Computed values

## TlLiGeF6 (P312, no. 149)
r2SCAN+SOC results
electron effective mass: 1.05 mₑ

## Sn3ZrS6Se2 (C2/m, no. 12)
AK13 results
electron effective mass: 0.63 mₑ

## Ag2MgGeS4 (I-4, no. 82)
BEEF-vdW results
electron effective mass: 0.21 mₑ

## AgLiSO4 (I-4, no. 82)
DFT-LDA results
electron effective mass: 0.63 mₑ

## BeCaPH (P3m1, no. 156)
HLE17 results
electron effective mass: 0.64 mₑ

## LiNaH4O2BrI (Pm, no. 6)
GGA-PBEsol results
electron effective mass: 0.35 mₑ

## B2NP (R3m)
GFN1-xTB (tight binding) results
electron effective mass: 0.70 mₑ

## Mg2AsN3 (Cmc2_1, no. 36)
r²SCAN results
electron effective mass: 0.29 mₑ

## BaAs2Bi (C2/m)
r²SCAN results
remark: doubtful: the gap is so narrow that the bands may be inverted
electron effective mass: 0.30 mₑ

## gallium orthotantalate (GaTaO4) (Cmmm, no. 65)
rMGGAC results
electron effective mass: 0.74 mₑ

## Mg2SnS3 (P-3m1)
GGA-PBEsol results
electron effective mass: 0.38 mₑ

## AgRb3Br2 (I4/mmm, no. 139)
MS0 results
electron effective mass: 0.49 mₑ

## SnLaSbO6 (P312, no. 149)
r²SCAN results
electron effective mass: 0.46 mₑ

## InMg2NaSe3S (Cm, no. 8)
r²SCAN results
electron effective mass: 0.25 mₑ

## CaSr3BaO5 (Cm, no. 8)
HSE results
remark: doubtful
electron effective mass: 0.52 mₑ

## LuSbO3 (R3m, no. 160)
r²SCAN results
electron effective mass: 0.65 mₑ